tetragonal tin monoxide, vacant Sn site (Va_{Sn}), charge -2, atom: O with 3 Sn at 2.09 to 2.12 Å, 2.5 Å from the defect / r2SCAN ΔSCF (remark: such values missed their lab check) / O 1s BE shift vs. pristine crystal -0.81 eV / initial-state contribution to the O 1s core-level shift relative to the perfect crystal -0.99 eV / core-hole screening component of the oxygen 1s XPS chemical shift vs. the defect-free crystal 0.18 eV
an isolated pair of neutral Kr and Rb atoms, lowest electronic state found, spin-unrestricted / scalar-relativistic MP2 (remark: unlike r2SCAN's) / N_α − N_β at R = 1.3 Å 1
Rh(111) (clean surface), O atom (bonded to H and C, and to Rh of the surface) of intact adsorbed iPrOH, coverage 1.01 × 10¹⁴ cm⁻² / r2SCAN ΔSCF on r2SCAN+rVV10 geometries / O 1s binding energy (referenced to the Fermi level, calibrated to one measured line) 532.65 eV
gas-phase reaction Ta(NtBu)(NMe2)3 + H2 → Ta(NtBu)H(NMe2)2 + HNMe2 / PBE0-D3(BJ) (remark: not checked against measurements) / ΔH‡ (298 K), one step, relative to separated reactants 95.4 kJ/mol / activation entropy ΔS‡ at 298 K and 1 bar, elementary step, referenced to the isolated reactants -110 J/(mol K)
regular Al-O bond near the interface of Al2O3 on GaN(0001), 1.6 Å into the amorphous Al2O3 from interface 1, the Ga face, (0001), of GaN against Al2O3, total charge 0, reaction: among the atoms of Al-O + HF, a step that breaks O-Al, Al-O and O-Al and forms Ga-O, O-Al, O-Al, O-Al, Al-O and Al-F / r2SCAN+rVV10 (remark: one path at one site in one model; a more direct path may be much lower; not checked against measurements) / forward energy barrier 0.95 eV / backward barrier 1.17 eV
ferroelectric o-phase (Pca21) Hf0.5Zr0.5O2 (001) layer between two grounded W (110) contacts, 8 cation layers thick, ordered alloy, bcc W strained to match the film, abrupt single-domain model, polarization referenced to cubic fluorite, 1/6 O added per outermost cation at the top interface / RPBE on r2SCAN+rVV10 geometries (remark: not checked against measurements) / shift in the average of the top and bottom electron barriers on switching the polarization from down to up 0.00 eV / ΔE (P_up state minus P_down state) -0.03 J m⁻²
amorphous SiO2 surface with 4.1 OH groups per nm², band of the rock of CH3 bonded to Si (mixed with the antisymmetric Si-C stretch of CH3 bonded to Si; the 3rd highest in wavenumber of 3 such; one mode per cell) at the reacting site after the step O-H* + SiMe3(NMe2) → O-SiMe2(NMe2)* + CH4, simulation cell of 1.5 nm² / rev-vdW-DF2 (remark: not checked against measurements; one small patch, and a learned potential made the glass; the product may have lower forms) / infrared band strength per cell for out-of-plane polarisation 0.9 km/mol
otherwise clean Si0.5Ge0.5(001)-(2×1) coherently strained to Si (−2.0% strain), reaction SiCl2* → SiCl* + Cl* (decomposition of an adsorbed fragment; the group's Cl moves to a surface Si atom that is two bonds from its site) bridging the two atoms of one dimer (Si and Si), surface supercell of 2.36 nm² / r2SCAN+rVV10 (remark: this method missed its lab check on barriers; one random arrangement of the alloy) / ΔE‡ 0.53 eV / reverse activation barrier E_a(rev) 0.55 eV
bare Cu(111), HfCl4 adsorbed on a full inhibitor layer of pivalic acid (bound by tBuCOOH → C5H9O2* + ½ H2; 3.4 per nm²), 1.48 nm² cell, gas at 10 Pa / transition-state theory on rev-vdW-DF2//r2SCAN+rVV10 (remark: not checked against measurements; with estimated vibrations) / log10(equilibrium coverage) of the molecularly adsorbed species at 250 °C, as a fraction of sites and with reactions neglected -10.5
the gas-phase dissociative electron attachment e⁻ + RuFCl3 → RuCl3⁻ + F / B2GP-PLYP-D3(BJ)//ωB97X-D3(BJ) (remark: not checked against measurements; a ground state's spin is unsure) / 0 K thermochemical limit for the reaction -0.37 eV
gas-phase reaction As(vinyl)Cl2 → AsCl2 + vinyl / a collision-limit estimate on ωB97M(2)//PBE0-D3(BJ) (remark: not checked against measurements) / log10 of the upper limit to the high-pressure-limit rate constant (s⁻¹) at 200 °C -14.1 / log10 of the upper limit to the high-pressure-limit rate constant (s⁻¹) at 300 °C -8.4 / log10 of the upper limit to the high-pressure-limit rate constant (s⁻¹) at 400 °C -4.3
amorphous gallium zinc oxide with an atomic Ga:Zn ratio of 1:5, Zn atom (bonded to 4 O; 3.97 Å from the defect) at an O vacancy holding two H (charge +2; as one H on metal and a hydroxyl; the missing O was bonded to 4 Zn; nearest metals Zn at 2.1 Å, Zn at 2.2 Å, Zn at 2.3 Å, Zn at 2.8 Å and Zn at 3.7 Å) / r2SCAN meta-GGA (remark: such values missed their lab check; a learned potential made the glass) / nuclear quadrupole coupling constant C_Q of ⁶⁷Zn 18.8 MHz / electric field gradient asymmetry parameter 0.48